Simulation summary

* rhombohedral ordered MgS0.5Se0.5 in #160: HSE03 theoretical bandgap 3.6 eV
* trigonal Cd6S5Se in #156: HSE06@PBE theoretical bandgap 1.6 eV
* rhombohedral ordered Hg0.75Zn0.25S0.25Se0.75 in #160, at the lattice parameters of Cd3ZnSSe3: revTPSS (remark: doubtful: so small a gap may close between the k-points) theoretical bandgap 0.0 eV
* NbS2Cl2 in C2/m: HSE06@PBE theoretical bandgap 2.3 eV; vs lab value: band gap = 1.89 eV (single crystal, 298 K, indirect, optical absorption)